LiAuO (Fddd); PBE; effective mass of electrons 1.38 m₀
H2TeO3 (P1), external pressure of 10 GPa; PBEsol+D3; effective mass of electrons 0.67 m₀
NaBiTi2O6 (I-42m); PBE (remark: doubtful); effective mass of electrons 0.84 m₀
BaCaTi2O6 (Fm-3m); PBEsol; effective mass of electrons 0.55 m₀
In3AlN4 (Pm); LDA; effective mass of electrons 0.07 m₀
Cd2ZnSe3 (I-4m2), -3% biaxial strain in the (001) plane, other dimensions held; PBE; effective mass of electrons 0.07 m₀
Ge2HfSnO6 (I4/m); PBEsol; effective mass of electrons 0.40 m₀
AlGaB2N4 (Amm2), +2% uniaxial strain along [001]; PBEsol; effective mass of electrons 0.48 m₀